Computed values

a parallel bilayer of MoSi2N4 midway between AbBcBbA BcCaCcB and AbBcBbA CaAbAaC stacking, sites lettered from the bottom, anions in capitals by rev-vdW-DF2 (remark: not checked against measurements; sensitive to the choice of valence shells) => energy relative to AbBcBbA BcCaCcB stacking 11.37 meV per unit cell, interlayer separation measured between the facing planes of atoms 3.078 Å
NiCl adsorbed on Si-terminated NiSi2(111) by rev-vdW-DF2 (remark: this method missed its lab check) => reaction energy of formation from solid nickel, gaseous HCl and gaseous H2 -1.35 eV
HfPtGa in #190, r2SCAN lattice parameters and atomic positions by r²SCAN with spin–orbit coupling + Boltzmann transport with a constant mean free path (remark: not checked against measurements) => three-axis average of the transverse orbital MR at a field-mean free path product of 100 T nm 2.5 %, three-axis average of the transverse orbital MR at a field-mean free path product of 1000 T nm 80 %, longitudinal orbital MR ratio [ρ(B) − ρ(0)]/ρ(0) at Bℓ = 100 T nm, three-axis mean 0.93 %, longitudinal orbital MR ratio [ρ(B) − ρ(0)]/ρ(0) at Bℓ = 1000 T nm, three-axis mean 21 %
the Mo vacancy on bcc Mo(321), ideal cut by PBEsol + transition-state theory with r²SCAN vibrations (remark: the same calculation in r2SCAN missed its lab check on pure metals' adatoms; a lower path may exist) => log10 of the defect diffusion coefficient in cm²/s at 300 °C perpendicular to [-111] -23.3, log10 of the surface-layer thickness times mass-transport surface diffusivity, δD_s, in cm³/s at 100 °C, transverse to [-111] -51.1, log10 of the surface-layer thickness times mass-transport surface diffusivity, δD_s, in cm³/s at 300 °C, transverse to [-111] -36.0, log10 of the surface-layer thickness times mass-transport surface diffusivity, δD_s, in cm³/s at 400 °C, transverse to [-111] -31.9
gaseous As(O)H⁺, doublet, rearranged, cation of: hydridooxoarsenic by ωB97X-D3(BJ) => arsenic–oxygen distance 1.678 Å, arsenic–hydrogen distance 2.355 Å, ∠H–As–O 20 deg
non-crystalline InGaZnO4 formed by cooling at 3 kelvin per picosecond, In atom (with a share of the trapped electrons; neighbours O at 2.11, 2.12, 2.22 and 2.41 Å; nearest metal In at 2.88 Å; 4.34 Å from the defect) at interstitial H (charge -1; as a hydroxyl; nearest metals Ga at 2.5 Å, Zn at 2.5 Å, In at 2.6 Å, In at 2.6 Å and Zn at 3.3 Å) by r²SCAN (remark: such values missed their lab check, which had only other elements; a learned potential made the glass; it may ionize in a larger cell; metals trap two of the electrons, and in HSE06 such forms are almost never as stable as charge +1) => ¹¹⁵In quadrupole coupling C_Q (eQV_zz/h) -260 MHz, η_Q 0.55
the reaction NHNH* → 2 NH* on Ir(111) by harmonic transition-state theory on RPBE//rev-vdW-DF2 => 200 °C forward rate constant, log10(k/s⁻¹) 0.8, 300 °C forward rate constant, log10(k/s⁻¹) 2.9, 400 °C forward rate constant, log10(k/s⁻¹) 4.4, log10 of the reverse rate coefficient in s⁻¹ per surface site at 300 °C, for unit coverages of the reacting species -8.8, common logarithm of the reaction probability per molecule striking the surface from the gas at 300 °C -3.7
ordered Hf0.5Zr0.5O2 in #7, carbon-on-oxygen substitution adjacent to a silicon-on-hafnium substitution, polar orthorhombic phase, Hf and Zr in alternate (001) planes, charge -2, on the O site with 2 Hf at 2.13 to 2.25 Å and 2 Zr at 2.13 to 2.26 Å, atom: Zr with 6 O at 2.11 to 2.40 Å and 1 C at 2.17 Å, 2.2 Å from the defect by r²SCAN ΔSCF (remark: such values missed their lab check, which had only other elements) => binding-energy shift of the Zr 3d photoemission peak from its position in the defect-free material -1.35 eV, initial-state Zr 3d binding-energy shift with respect to the pristine crystal -0.97 eV, ΔE_B(Zr 3d) due to final-state effects (vs. the pristine host) -0.38 eV
N at the Σ11 (113)[1-10] symmetric tilt grain boundary in fcc Rh, interstitial, 1.19 solute atoms per nm² by LAK + Landauer transport (remark: the same calculation in r2SCAN missed its lab check on pure metals' clean boundaries; may not be converged) => solute-induced increase in specific grain boundary resistance 0.045 fΩ m², RA product 0.231 fΩ m², mean electron reflectance 35.4 %, Landauer–Büttiker conductance per unit area 1.535 ×10¹⁵ S/m²
ThCr2Si2-type ScCo2Si2 by r²SCAN + Boltzmann transport with electron-phonon scattering (remark: this method missed its lab check on Hall coefficients for a constant mean free path) => ordinary Hall coefficient R_0 at 295 K in a weak field parallel to a (negative for electron-like carriers) 4.62 ×10⁻¹⁰ m³/C, ordinary Hall resistivity per unit field ρ_H/B at 295 K for weak B along c (negative for electron-like conduction) 3.16 ×10⁻¹⁰ m³/C, directional mean of the ordinary Hall coefficient for ω_cτ ≪ 1 at 295 K (R_H < 0 for electrons) 4.13 ×10⁻¹⁰ m³/C, μ_Hall (295 K, e-ph scattering only, from direction-averaged quantities) 30 cm²/(V s)
pair of neutral Na and I atoms in vacuum, lowest electronic state found, relative to the separated-atom limit by scalar-relativistic MP2 (remark: not checked against measurements) => energy relative to the separated atoms at R = 2 Å -0.448 eV, energy relative to the separated atoms at R = 2.2 Å -2.229 eV
dimerized Si0.5Ge0.5(100)-(2×1) with all dimer atoms singly capped by hydrogen, etch step (*Ge)(*Si)Si(OH)2 + H2O(g) → (*Si)Si(OH)3 + *GeH (H2O breaking the Si-Ge back bond; once the site has reacted with 1 H2O), at the Si that starts bonded to O at 1.64, O at 1.65, Si at 2.36 and Ge at 2.40 Å, whose 2.40 Å bond breaks, 1.22 nm² cell by HSE06-D3(BJ)//r²SCAN+rVV10 with a ωB97M-V cluster correction (remark: r2SCAN+rVV10 missed its lab check on barriers; one random arrangement of the alloy) => activation barrier relative to the adsorbed reactants 1.14 eV, transition state energy E_TS referenced to the free reactants 0.68 eV, backward barrier 1.40 eV
V_O defect in the vicinity of the interface between HfO2/SiO2 and Si0.75Ge0.25(001) coherently strained to Si, 0.7 Å into the amorphous SiO2 from interface 1, the upper (001) face of Si0.75Ge0.25 against SiO2, total charge +1, reaction: among the atoms of Si-H-Si, a step that breaks Si-H and forms Si-Si and O-H by HISS (remark: one path at one site in one model; the products have a lower arrangement; not checked against measurements) => ΔE_rxn 0.99 eV
Aurivillius-phase SrBi2Ta2O9 in #36, interstitial hydrogen atom, μ_i = μ_i(pure element) for every species by HSE (remark: a lower state may be missing; not checked against measurements) => formation energy ΔE_f with the Fermi level at the center of the bandgap -0.97 eV, q minimizing the formation energy E_f(q) at E_F = E_g/2 above the VBM 1 e, E_f(q = +1, E_F = E_VBM) -2.86 eV
clean RuAl(110) slab, C atom (in C2H5O; bonded to 2 H, O and C) of reacted Si(OEt)4 (split into C6H15O3Si (on Al and Ru) and C2H5O (on Al and Ru)), surface coverage 1.00 nm⁻² by PBEsol ΔSCF on r²SCAN+rVV10 geometries (remark: not checked against measurements; other products may be lower) => core-level C 1s binding-energy shift (relative to C bonded to 2 H, O and C in gaseous Si(OEt)4, after adding the adsorbate-free surface's work function) -1.27 eV
reaction cyclo[CH2CHCHCHCHCH]* → C6H6* + H* on Mo/N-terminated β-Mo2N(001) by harmonic transition-state theory on r²SCAN+rVV10//rev-vdW-DF2 (remark: the same calculation in rev-vdW-DF2 missed its lab check on barriers) => 200 °C forward rate constant, log10(k/s⁻¹) 11.4, 300 °C forward rate constant, log10(k/s⁻¹) 11.7, 400 °C forward rate constant, log10(k/s⁻¹) 11.9, log10 of the reverse rate coefficient in s⁻¹ per surface site at 300 °C, for unit coverages of the reacting species 4.1